Computed values

Task: estimate the r²SCAN+rVV10 result for Br16Cd3MgSb8Si2 (space group P3m1).
Answer: magnetization M 0.00 Bohr magnetons per atom

Task: estimate the r²SCAN+rVV10 result for Ba4F2Hf3O9 (space group P4/nmm).
Answer: E_form -3.78 eV per atom

Task: estimate the r2SCAN meta-GGA result for SnTe3 (space group P4/nmm).
Answer: magnetization M 0.00 Bohr magnetons per atom

Q: What does HSE06 hybrid DFT give for LaO5TiY (space group Pnma)?
A: The magnetization M is 0.00 Bohr magnetons per atom.